DFT results

Within r2SCAN, monoclinic Zr4Ta2C5 (C2/m) is found to have an elastic stiffness constant C46 of 20.2 GPa.
Within r2SCAN+rVV10, monoclinic Ba5YSe6 (C2/m) is found to have an elastic stiffness constant C44 of 37.2 GPa, an elastic stiffness constant C55 of 37.3 GPa, an elastic stiffness constant C66 of 27.7 GPa, an elastic stiffness constant C15 of -13.3 GPa, an elastic stiffness constant C25 of 14.3 GPa and an elastic stiffness constant C35 of 0.2 GPa.
Within r2SCAN, monoclinic Ca2Ag3Au (Cm) is found to have an elastic stiffness constant C11 of 85.0 GPa, an elastic stiffness constant C12 of 53.9 GPa, an elastic stiffness constant C13 of 47.5 GPa, an elastic stiffness constant C22 of 96.7 GPa, an elastic stiffness constant C23 of 56.1 GPa and an elastic stiffness constant C33 of 71.0 GPa.
Within r2SCAN+rVV10, triclinic C18H18CoN4O6 (P-1) is found to have an elastic stiffness constant C44 of 6.6 GPa, an elastic stiffness constant C55 of 4.6 GPa, an elastic stiffness constant C66 of 14.8 GPa, an elastic stiffness constant C14 of -2.2 GPa, an elastic stiffness constant C15 of -2.9 GPa and an elastic stiffness constant C16 of 2.0 GPa.
rhombohedral VFe4AlSi2 (R-3m) was studied in r2SCAN, where its elastic stiffness constant C11 equals 499 GPa, its elastic stiffness constant C12 equals 145 GPa, its elastic stiffness constant C13 equals 145 GPa, its elastic stiffness constant C33 equals 492 GPa, its elastic stiffness constant C44 equals 174 GPa and its elastic stiffness constant C14 equals 0.2 GPa.
hexagonal LaYNi4Sn2 (P-6m2) was studied in r2SCAN, where its elastic stiffness constant C11 equals 181 GPa, its elastic stiffness constant C12 equals 89.1 GPa, its elastic stiffness constant C13 equals 51.7 GPa, its elastic stiffness constant C33 equals 78.2 GPa and its elastic stiffness constant C44 equals 34.2 GPa.
LaCrO4F (C2/m) was studied in r2SCAN, where its elastic stiffness constant C11 equals 83.9 GPa, its elastic stiffness constant C12 equals 22.7 GPa, its elastic stiffness constant C13 equals 43.7 GPa, its elastic stiffness constant C22 equals 142 GPa, its elastic stiffness constant C23 equals 25.9 GPa and its elastic stiffness constant C33 equals 108 GPa.
monoclinic PtO(PO4) (C2/c) was studied in r2SCAN, where its elastic stiffness constant C44 equals 41.1 GPa, its elastic stiffness constant C55 equals 139 GPa, its elastic stiffness constant C66 equals 47.1 GPa, its elastic stiffness constant C15 equals 98.9 GPa, its elastic stiffness constant C25 equals -5.0 GPa and its elastic stiffness constant C35 equals -19.0 GPa.
Within r2SCAN, cubic Y12Ni6Bi (Im-3) is found to have an elastic stiffness constant C11 of 98.9 GPa, an elastic stiffness constant C12 of 38.5 GPa and an elastic stiffness constant C44 of 27.1 GPa.
La3Pd4Ge2Si2 (Immm) was studied in r2SCAN, where its elastic stiffness constant C11 equals 124 GPa, its elastic stiffness constant C12 equals 74.1 GPa, its elastic stiffness constant C13 equals 86.9 GPa, its elastic stiffness constant C22 equals 161 GPa, its elastic stiffness constant C23 equals 90.3 GPa and its elastic stiffness constant C33 equals 173 GPa.
MgAl(HPO4)(PO4)·2H2O (P21) was studied in r2SCAN, where its elastic stiffness constant C46 equals -1.8 GPa.
Within r2SCAN, monoclinic Sc2Mn3Ni (C2/m) is found to have an elastic stiffness constant C46 of 11.9 GPa.